First-principles data

With r2SCAN, we obtain for monoclinic MnAl₇Nb₇WO₃₂ (No. 6) a net moment of 0.00 μB/atom. With r2SCAN, we obtain for tetragonal WFePt₂ (No. 123) a net moment of 0.00 μB/atom.